First-principles data

* α-cristobalite SiO2(101) with 4.9 F per nm², C atom (bonded to H, O and 2 C) of intact adsorbed AlMe2(OiPr), coverage 0.61 per nm²: PBEsol ΔSCF on r2SCAN+rVV10 geometries (remark: its lab check passed, but had no case like this) C 1s core-level binding energy (CLBE, from the surface's pre-adsorption vacuum level, aligned to one measured peak) 293.22 eV
* amorphous HfO₂ surface at a coverage of 6.7 OH per nm², C atom (in a molecule with no bond to the surface; bonded to H, C and S; one of 2 alike) of intact adsorbed thiophene, θ = 0.84 nm⁻²: r2SCAN ΔSCF on r2SCAN+rVV10 geometries (remark: its lab check passed, but had no case like this; one small patch, and a learned potential made the glass) C 1s core-level binding energy (CLBE, from the surface's pre-adsorption vacuum level, aligned to one measured peak) 289.63 eV